a (010)-oriented TaPt5 surface [Cmmm] (17.7 Å slab) was studied in HSE, where its density of states within about 0.2 eV of the Fermi energy equals 0.516 states/eV per atom.

a (110)-oriented TaNbWMo surface [P4mm] (4.5 Å slab) was studied in r2SCAN+SOC, where its density of states within about 0.2 eV of the Fermi energy equals 1.295 states/eV per atom.